Computed values

With HSE06 on r²SCAN geometries, we obtain for the recoil ejection of HfBr from the surface of (-111) surface of monoclinic HfO2, originally clean, then Br-substituted (O replaced by 2 Br, 0.8 per nm²) (kick along the outward normal to the group HfBr as a whole with ligands that it shared with its neighbours, which has 6 Hf-O and 1 Br-Hf bonds to the surface and whose Hf lies 2.67 Å below the highest atom, 1.31 nm² cell at 0 K) (remark: not checked against measurements) an E_removal (neutral HfBr to infinite separation, unrelaxed) of 21.68 eV.
With r²SCAN+rVV10 on r²SCAN geometries, we obtain for the recoil ejection of MoF from the surface of F/Mo(100) at a coverage of 7.6 atoms/nm² (kick along the outward normal to the group MoF as a whole with ligands that it shared with its neighbours, which has 8 Mo-Mo and 1 F-Mo bonds to the surface and whose Mo lies 1.60 Å below the highest atom, 0.79 nm² cell at 0 K) (remark: the same calculation in r2SCAN missed its lab check on differences between elements' cohesive energies) an E_removal (neutral MoF to infinite separation, unrelaxed) of 7.47 eV.
With r2SCAN, we obtain for the recoil ejection of SiI from the surface of (2×1)-reconstructed Si(100) surface with one H per dimer atom, of which 1.7 per nm² are then replaced with I (kick along the outward normal to the group SiI as a whole, which has 3 Si-Si bonds to the surface and whose Si lies 2.28 Å below the highest atom, 1.18 nm² cell at 0 K) (remark: this method missed its lab check on differences between elements' cohesive energies) an E_removal (neutral SiI to infinite separation, unrelaxed) of 6.42 eV.